DFT results

K2PaF7 in C2/c / HSE06 / calculated bandgap energy 6.36 eV
VFePd6 in P4/mmm / r2SCAN / intensity reflection coefficient at 450 nm 67 % / intensity reflection coefficient at 550 nm 63 % / intensity reflection coefficient at 633 nm 66 % / intensity reflection coefficient at 650 nm 67 %
VCo2Rh in P4/mmm / r2SCAN / unscreened intraband plasma energy 4.37 eV / minimum Drude plasma frequency over polarization directions 4.14 eV / lowest plasmon excitation energy 10.55 eV / solar absorptance of an opaque sample 34 % / VLT (10 nm film) 8 % / width of the photon-energy range with hyperbolic dispersion 0.00 eV
Cs2Y2UTe6 in C2/m / r2SCAN+rVV10 / cell volume per atom 41.8 Å³ per atom
Ga3Al2 in P-1 / r2SCAN / Ga-4s N(EF) per eV per Ga atom 0.11 / Ga-4p N(EF) per eV per Ga atom 0.25 / Al-3p N(EF) per eV per Al atom 0.21
Ru4Ga3Sn in P4/mmm / r2SCAN / Drude plasma energy ħΩ_p 6.28 eV / Fermi velocity vF (rms) 5.14 ×10⁵ m/s / ρλ 7.93 ×10⁻¹⁶ Ω m² / lowest plasma frequency ωp 5.73 eV / max. plasma freq. 6.53 eV / ρ0λ along the best axis 7.54 ×10⁻¹⁶ Ω m²
Y3WC3 in Cmcm / r2SCAN / shortest W–C bond length 1.95 Å / shortest Y–C bond length 2.49 Å
PbBiO2Cl in Cmcm / r2SCAN / mh* along b 1.8 m_e / hole mass parallel to the c-axis 1.8 m_e / effective mass of holes in the a direction 2.4 m_e